Simulation summary

## TaNbN2 (space group C2/m), +3% biaxial strain in the (001) plane, other dimensions held
rSCAN results
calculated VBM–CBM gap: 0.00 eV

## V2SbTe (space group P-6m2)
LDA results
remark: not the ground state
calculated VBM–CBM gap: 0.00 eV